First-principles data

crystal  symmetry  system  method  DOS near E_F (about ±0.4 eV) [states/eV per atom]
W2SO9  Cmmm  at 3 GPa  PBE  0.137